A Mn(Ga)-F(N) pair in GaN (charge +1, spin 5/2, about Cs symmetry, nucleus: Ga with 4 N at 1.90 to 1.97 Å, 3.2 Å from the atom with the most spin, mean of 2 alike) was studied in DFT-HSE06 (remark: the isotropic part lacks core polarization), where its ⁶⁹Ga principal hyperfine coupling constant (smallest in magnitude) equals 9.77 MHz, its intermediate-magnitude principal value of the ⁶⁹Ga hyperfine tensor equals 10.5 MHz and its ⁶⁹Ga principal hyperfine coupling constant (largest in magnitude) equals 12.3 MHz.